First-principles data

With DFT-r2SCAN, we obtain for Fe2Sr3N4 (No. 52) a mean electron mass of 14.00 electron masses.